Formula & Symmetry & Case & Method & Remark & Result \\
\hline
the gas-phase dissociation GeHMe⁺ → GeMe⁺ + H & - & - & ωB97M-V//ωB97X-D3(BJ) & not checked against measurements & D(0 K) 1.43 eV \\
amorphous oxide of Ga and Zn in the atomic ratio 1:5 & - & Zn atom (bonded to 4 O; 2.72 Å from the defect) at interstitial H (charge -1; as a hydroxyl; nearest metals Zn at 2.4 Å, Zn at 2.4 Å, Zn at 2.6 Å, Zn at 2.6 Å and Zn at 2.7 Å) & HSE06 on r2SCAN geometries & such values missed their lab check; a learned potential made the glass; metals trap two of the electrons, and in HSE06 such forms are almost never as stable as charge +1; includes a lasting rearrangement of the glass & nuclear quadrupole coupling constant C_Q of ⁶⁷Zn 17.7 MHz \\
fragmentation of gaseous Ge(SiCl3)Cl3⁺ to Ge(SiCl3)Cl2⁺ and a neutral Cl atom & - & - & ωB97M-V//ωB97X-D3(BJ) & not checked against measurements & D(0 K) 1.59 eV \\
beta-Ga2O3 & C2/m & vacancy on Ga's site, tetrahedral Ga site, charge -3 & DFT (r2SCAN) & a lower structure may have been missed; this charge state may not be the stable one & distance from the vacancy site to its 2 nearest O neighbors 1.93 Å; 3rd shortest vacancy–O distance 1.99 Å; d(vac–O) for the 4th nearest O atom 2.03 Å \\